Simulation summary

Compound & Space group & Method & Remark & Volume [Å³/atom] \\
\hline
Co2Ir & P-3m1, #164 & PBEsol & not the ground state & 11.9 \\